First-principles data

r2SCAN+rVV10 predicts that the band of the Si-O stretch of OH bonded to Si (mixed with the motion of the slab's own bonds; one mode per cell) at the reacting site after the step O-H* + Ru(EtCp)(dmpd) → O-Ru(EtCp)* + Hdmpd (dmpd = 2,4-dimethylpentadienyl) on α-cristobalite SiO2(101) surface with 4.9 single silanol groups per nm² (cell area 1.6 nm²) (remark: the product may have lower forms) has an average length of the bonds undergoing the stretching vibration of 1.627 angstrom, a Cartesian IFC between the bonded atoms in the bond direction of 26.3 eV/Å² and a fraction of the band's vibrational character from the assigned motion of 77 %. rev-vdW-DF2 gives the band of the Si-H stretch of SiH bonded to three Si (one mode per cell) at the reacting site after the step Si-H* + MoO2Cl2 → Si-MoO2Cl* + HCl on Si(100)-(2×1):H with one H bonded to each Si of every dimer (cell area 1.2 nm²) (remark: the product may have lower forms) an average length of the bonds undergoing the stretching vibration of 1.500 angstrom.